Calculated properties

Calculations on Cu3ZnGa in Cmcm with r2SCAN yield a reflectance trough wavelength of 430 nm and a reflectance at the dip of 52 %.